Computed values

MgFeC$_2$O$_6$ [No. 148]
functional: PBEsol
enthalpy of formation: -1.68 eV per atom

MnIr$_2$Al$_4$ [No. 166]
functional: BEEF-vdW
V/N: 15.1 A^3/atom